Within r2SCAN, Sc₃Ga in P6₃/mmc is found to have a magnetic moment per atom of 0.46 μB per atom.

Hf₂Ti₂C₃ in C2/m was studied in r2SCAN, where its magnetic moment per atom equals 0.00 μB per atom.

Within r²SCAN+rVV10, TlYTe₄ in P4/nbm is found to have a magnetic moment per atom of 0.00 μB per atom.

GeVO₄ in I4₁md was studied in r²SCAN+U, where its magnetic moment per atom equals 0.00 μB per atom.

ScCr(BO₃)₂ in R3̄ was studied in HSE06 (remark: the magnetic order is undecided), where its magnetic moment per atom equals 0.30 μB per atom.

Cu₂MgIn₂S₅ in C222₁ was studied in r2SCAN, where its magnetic moment per atom equals 0.00 μB per atom.

Within r2SCAN, CuGa2AsS2 in I-4m2 is found to have a magnetic moment per atom of 0.00 μB per atom.

Within r2SCAN, Zr5BN4 in I4/m is found to have a magnetic moment per atom of 0.00 μB per atom.

ilmenite-type TiSnO3 in R-3 was studied in HSE06+D3, where its magnetic moment per atom equals 0.00 μB per atom.

Ti₂Nb₂C₃ in R3̄m was studied in r2SCAN, where its magnetic moment per atom equals 0.00 μB per atom.

Within r2SCAN, Sc4SiS2 in Cmcm is found to have a magnetic moment per atom of 0.00 μB per atom.

Within r2SCAN, tetragonal YSi₂ is found to have a magnetic moment per atom of 0.00 μB per atom.